Computed values

compound	symmetry	system	functional	remark	result
C	Fd-3m	nitrogen-germanium pair (N_{C}–Ge_{C}), charge 0, spin 1/2, about Cs symmetry, nucleus: C with 4 C at 1.53 to 1.55 Å, 2.34 Å from the atom with the most spin, mean of 2 alike	r2SCAN on HSE06 geometries	-	net spin on the atom (in its Voronoi cell) 0.033 electrons
rutile SnO2	P42/mnm	rhodium incorporated on the tin sublattice, charge-state-specific ground-state geometry	HSE06 hybrid DFT	the supercell may bias an open shell's anisotropy; not checked against measurements	slope of the formation energy with tensile biaxial strain in the (001) plane (charge +1, Fermi level at the valence band top) 104 meV/%; slope of the formation energy with tensile strain under uniaxial stress along [100] (charge +1, Fermi level at the valence band top) 22 meV/%